Calculated properties

| formula | symmetry | case | method | remark | result |
|---|---|---|---|---|---|
| alpha-Al₂O₃ | R3̄c, No. 167 | (Y_Al + La_Al) complex, charge +2, spin 1, about C1 symmetry, nucleus: O with 4 Al at 1.86 to 1.99 Å, 2.55 Å from the atom with the most spin | DD-PBE0 on HSE06 geometries | - | isotropic ¹⁷O hyperfine coupling a -2.66 MHz; axial ¹⁷O hyperfine coupling b (A∥ = a + 2b) -2.82 MHz; quadrupole coupling eQVzz/h of ¹⁷O 2.11 MHz; net spin on the atom (in its Voronoi cell) 0.029 electrons |
| substitutional H at a site 4.6 Å below the W(100) surface | - | side-of-vacancy site for H, vacancy formation energy included | BEEF-vdW on rescaled rev-vdW-DF2 geometries | the same calculation in rev-vdW-DF2 missed its lab check on pure metals | substitution energy (H taken from gaseous ½ H2, W returned to solid W) 3.65 eV |
| second transition state in the aqueous cleavage of the Si-N bond of Si(CH3)(OH)2-NHSiH3 (a cluster model of SiCN) by two HF | - | 3 further explicit waters, etchant at 1 mol/L, its parts already together, associative path; at this point: Si-N breaks | ωB97M-V/SMD//B3LYP-D4 | - | Si-N Wiberg bond order (bond to the leaving group) 0.17; intrinsic atomic orbital charge on the central Si 1.85 e; intrinsic atomic orbital charge on the leaving N -0.98 e |
| thermal ALD of MoSi2 on Mo/Si-terminated tetragonal MoSi2(110) from MoCl5, then SiH3CH3 | - | doses: 10 Pa for 2 s then 100 Pa for 10 s, with 5 s purges | a mean-field microkinetic model on r2SCAN+rVV10//rev-vdW-DF2 (worse than guessing on published processes) | this model missed its lab check; some by-products' volatility is assumed; saturation is unsure, as dense layers rebuild the surface; no growth of MoSi2, with solid C favoured; that may be false, as this functional puts deposition too far uphill | net Mo growth per cycle (200 °C) 0.00 atoms/nm²; net Si growth per cycle (200 °C) 0.00 atoms/nm² |
| 1.3×10²¹ cm⁻³ Se-doped SiC (polytype 4H, P63mc, C-site dopant fraction 2.78%) | - | supercell with periodic neutral dopants, hexagonal site, 4 nearest-neighbour Si, lattice vectors of the undoped host (r2SCAN), site symmetry m, scalar-relativistic (no SOC) | HSE06 on r2SCAN geometries | not checked against measurements; another form is close in energy, and other methods may prefer it | shift on doping of the lowest level into which the valence band edge splits -0.027 eV; spectral weight of the lowest level into which the valence band edge splits 48 %; shift on doping of the second-lowest level into which the valence band edge splits 0.044 eV; spectral weight of the second-lowest level into which the valence band edge splits 43 % |
| a single C adatom on monolayer 1T-HfS2 | - | - | r2SCAN+rVV10 | not checked against measurements; the adatom is metastable, as it's lower once it enters or rearranges the surface | adsorption energy from the free atom (negative if bound) -3.125 eV |
| Si(110), with one F on each top Si atom | - | etch step Br(g) → Br (on its neighbour Si), with the surface's Si-Si parted (the first reaction of Br• near the Si-Si chain bond of (*Si)(*SiF)2SiF), 1.25 nm² cell | HSE06-D3(BJ)//r2SCAN+rVV10 | not checked against measurements; without the halogen atom's spin-orbit coupling | reaction energy (from the separated reactants to the product) -1.17 eV |
| gaseous LaCl3(thf)⁻ | - | doublet, anion of: trichloro(tetrahydrofuran)lanthanum | ωB97X-D3(BJ) | - | Hirshfeld charge on the La atom 0.20 e; least positive Hirshfeld charge on one Cl atom -0.43 e; most positive Hirshfeld charge on one Cl atom -0.40 e; Hirshfeld charge on the tetrahydrofuran ligand 0.03 e; Hirshfeld spin population on the La atom 0.88; Hirshfeld spin population on each Cl atom 0.01 |
| amorphous SiO₂ surface with 4.1 OH groups per nm² | - | band of the O-H stretch of hydrogen-bonded OH bonded to Si (the lower in wavenumber of 2 such; one mode per cell) at the reacting site before the step O-H* + (O)2Hf(C5H5)(NMe2)* → (O)3Hf(C5H5)* + HNMe2 (earlier: HfCp(NMe2)3 binds at O-H and loses NMe2 as HNMe2, then the grafted group loses NMe2 as HNMe2 to another O-H), cell area 1.5 nm² | DFT (PBEsol) | not checked against measurements; one small patch, and a learned potential made the glass; rough, from few k-points | infrared intensity (per cell, summed over both in-plane directions) 2200 km/mol |
| Ga vacancy with added 3 H near the interface of SiO2 on the polar faces of GaN | - | 3.3 Å inside GaN from interface 1, SiO₂/GaN on the (0001) Ga face | DFT (r2SCAN) | one site in one model; one charge is only metastable; the same calculation in HSE06 missed its lab check | transition level above valence band of GaN (+1/0) -0.13 eV |
| rhombohedral ZnInGaO₄ | R3m, No. 160 | point defect Ti_Ga, ordered model, q = +1, n_def = 1×10²⁰ cm⁻³, without phonon-carrier scattering | HSE06 (partly with r2SCAN force constants) + T-matrix and Boltzmann transport | the same calculation in r2SCAN missed its lab check on dopants that give free carriers; the defect's scattering is probably a little low; the real, disordered material conducts heat much less well | mean phonon-defect scattering rate (4 THz) 11 ns⁻¹ |
| near-interface Ge dangling bond with two Si and one Ge back-bonds at SiO₂ on strain-relaxed Si₀.₅Ge₀.₅(001) | - | 0.5 Å into the Si0.5Ge0.5 from interface 2, total charge 0, reaction: Ge• + HCl → Ge-Cl + H | LC-ωPBE | one path at one site in one model; the released atom ends up bonded, not free; not checked against measurements | reaction energy (final less initial state) -0.58 eV |